Calculations on Zr2H3S2 (space group R3m, No. 160) with a calculation of the electrons' pair interaction (RPA screening on LDA's bands, with Morel-Anderson retardation) yield a Morel–Anderson pseudopotential for 25 meV phonons of 0.20.